DFT results

Within r²SCAN, Zn6Hg2S6TeSe [Imm2] (-1.6% biaxial strain in the (001) plane) is found to have an electron effective mass m* of 0.14 m_e.